| crystal | symmetry | system | functional | result |
|---|---|---|---|---|
| Zr2Ti2VN5 | R3m | under +3% shear between [11-20] and [0001] | DFT (PBEsol) | avg. NN distance r_NN 2.120 Å; shortest Ti–neighbor distance in the first coordination shell 2.085 Å; first-shell Ti bond distance (max.) 2.175 Å |
| CrMoO6 | P4/mmm | in the unit cell of WMoO6 | DFT (PBEsol) | avg. NN distance r_NN 1.881 Å; avg. NN distance at the Cr site (6 neighbors) 1.883 Å |
| CuH4CoO4 | P-1 | under uniaxial strain of +1.6% in the [100] direction, other dimensions fixed | rVV10 | avg. NN distance r_NN 1.188 Å; shortest Cu–neighbor distance in the first coordination shell 1.999 Å; first-shell Cu bond distance (max.) 2.029 Å |
| PF5 | P6_3/mmc | under +2.25% shear between [1-100] and [0001] | r²SCAN+D3(BJ) | avg. NN distance r_NN 1.557 Å; shortest P–neighbor distance in the first coordination shell 1.537 Å; first-shell P bond distance (max.) 1.597 Å |
| ScTaSe2Te2 | P3m1 | under uniaxial strain of +2% in the [11-20] direction, other dimensions fixed | PBE+D3(BJ) | avg. NN distance r_NN 2.702 Å; shortest Sc–neighbor distance in the first coordination shell 2.576 Å; first-shell Sc bond distance (max.) 2.579 Å |
| ordered BiAsSe1.5Te0.5S | - | free-standing 2D crystal | DFT (PBE) | avg. NN distance r_NN 2.683 Å; separation of the outermost nuclei along the surface normal 7.082 Å; lattice parameter a 3.982 Å; b 6.994 Å; avg. NN distance at the As site (6 neighbors) 2.779 Å |
| NaHg3O2 | Pmma | on the lattice of InHg3O2 | DFT (PBE) | avg. NN distance r_NN 2.262 Å; avg. NN distance at the Na site (2 neighbors) 2.217 Å |
| Mo2Co | I4/mcm | on the lattice of Ta2Co | DFT (PBEsol) | avg. NN distance r_NN 2.551 Å; avg. NN distance at the Mo site (15 neighbors) 2.953 Å |